Simulation summary

When LaRuCoB2 (I-4m2) is calculated with DFT (PBEsol), the lowest zone-center optical phonon frequency (negative if imaginary) is 104.8 1/cm, the phonon-limited in-plane resistivity ρab at 300 K is 24.28 uOhm cm, the phonon-limited electrical resistivity ρc at 300 K is 27.08 uOhm cm, the electron-phonon coupling strength λ is 0.205 and the electron mean free path at 300 K is 11.35 nm.
When Al4CN2O (I-42m, #121) (at 12 GPa) is calculated with PET-OMAD-S (machine-learned potential), the V/N is 10.2 Å3/atom.
We ran vdW-DF3-opt2 on MgCdPd3Si (magnesium cadmium palladium silicide) (R3m, #160) (uniaxially strained by +1.6% along [1-100]) and found that its computed Eg is 0.00 eV.
When Cd2OS (P3m1, #156) (at 2 GPa) is calculated with optPBE-vdW, the lowest zone-center optical phonon frequency (negative if imaginary) is 37.88 1/cm.